r²SCAN predicts that 4H-ZnS has an E_f of -1.0 eV per atom. In the lab, ZnS (zinc blende, F-43m) shows a formation enthalpy of -49.2 kcal/mol (298 K).
r²SCAN predicts that monoclinic B1 Fe1 Si1 in C2/m has an E_f of -0.2 eV per atom.
r²SCAN predicts that triclinic Bi4 O11 Ta2 in P-1 has an E_f of -2.1 eV per atom.
r2SCAN+rVV10 predicts that tetragonal As4 Be1 Hg1 Sn2 in I-42m has an E_f of -0.1 eV per atom.
HSE gives orthorhombic Ca1 N6 Ti4 in Cmcm an E_f of -1.6 eV per atom.
r²SCAN predicts that tetragonal Cu4 Se3 Tl1 in P4/mmm has an E_f of -0.2 eV per atom.
r²SCAN predicts that orthorhombic Ge1 In2 Sr3 in Cmcm has an E_f of -0.6 eV per atom.
r²SCAN predicts that orthorhombic Ni1 O1 Zr3 in Cmcm has an E_f of -1.4 eV per atom.